Simulation summary

Q: What does B3LYP-D4/C-PCM with 12 explicit outer waters give for [LaCl(H2O)7]²⁺(aq) (square antiprismatic, singlet) (remark: a species may have a lower form)?
A: The average La–Cl bond length is 3.000 Å, the mean La–O(water) bond distance is 2.642 Å, the no. of H-bonds donated to outer H₂O is 14 and the number of solute–outer water hydrogen bonds with the solute as acceptor is 6.